{"formula": "SrMg2N2", "sg": "P-3m1", "xc": "HSE", "atomic volume [Å3/atom]": 14.2}
{"formula": "Ca2Pt7InP3", "sg": "I-4m2", "xc": "r²SCAN", "bulk resistivity at room temperature [μΩ·cm]": 73.0}
{"formula": "aluminum monotelluride", "sg": "R3m", "xc": "HSE", "calculated direct band gap [eV]": 2.46}
{"formula": "La6ZnSi2", "sg": "Immm", "xc": "r²SCAN", "K_0 [GPa]": 37}